DFT results

Compound; Symmetry; Case; Method; Average discharge voltage to a 0.05 V cutoff vs. Na metal [V]; Capacity for sodium uptake on discharge to 0.05 V [mAh/g]; Relative volume change upon reaction with sodium down to 0.05 V [%]
Na2CdCl4; Imma; metal: Na, role: anode; r²SCAN; 1.77; 223; 16